DFT results

alpha-quartz SiO2, interstitial Cu (Cu_i); DD-RSH-CAM (remark: a lower state may be missing; this method missed its lab check); highest stable charge: 2 e; lowest stable charge: -1 e